First-principles data

Calculations on manganese incorporated on the gallium sublattice complexed with phosphorus incorporated on the nitrogen sublattice in wurtzite GaN (charge +2, spin 1, about C3v symmetry, nucleus: Ga with 4 N at 1.91 to 2.02 Å, 2.96 Å from the atom with the most spin, mean of 3 alike) with PBEsol on HSE06 geometries yield a quadrupole coupling eQVzz/h of ⁶⁹Ga of 27.5 MHz and a net spin on the atom (in its Voronoi cell) of 0.011 electrons.